{"compound": "Tl2SrTiS4 (thallium strontium titanium sulfide)", "space_group": "I-42m, tetragonal", "method": "r2SCAN+rVV10", "E_f [eV per atom]": -1.3}
{"compound": "MgAl3", "space_group": "R-3m", "system": "(10-11) surface", "method": "DFT-PBEsol", "workfunction [eV]": 4.0}